Calculated properties

BEEF-vdW predicts that lacunar spinel Nb₄GaS₈ has a μ_spin(Nb) of 0.00 μ_B.